Simulation summary

We ran DFT-r2SCAN on CoGe4Mn11 (Pmm2, no. 25) and found that its density ρ is 7.20 g/cm^3, its ΔE vs. competing phases is 50 meV atom⁻¹, its cohesive energy of the solid is 3.62 eV atom⁻¹ and its total DOS at the Fermi energy is 0.67 per eV per atom.

We ran r2SCAN+rVV10 on B2CS2Si (P3m1, no. 156) and found that its ΔH_f is -0.42 eV atom⁻¹.